First-principles data

Within PBEsol on HSE06 geometries, the Sc_Al–Zr_Al complex in 2H-AlN (charge 0, spin 1/2, about C1 symmetry, nucleus: Al with 4 N at 1.88 to 1.89 Å, 5.31 Å from the atom with the most spin) is found to have a quadrupole coupling eQVzz/h of ²⁷Al of 1.55 MHz and a net spin on the atom (in its Voronoi cell) of 0.005 electrons.
The Cl_O–Zr_Al complex in α-Al2O3 in R-3c (charge 0, spin 1, about C1 symmetry, nucleus: Al with 5 O at 1.77 to 2.04 Å and 1 Cl at 2.11 Å, 4.0 Å from the atom with the most spin) was studied in DD-PBE0 on HSE06 geometries (remark: the ground state is unsure), where its quadrupole coupling eQVzz/h of ²⁷Al equals -6.78 MHz and its net spin on the atom (in its Voronoi cell) equals 0.019 electrons.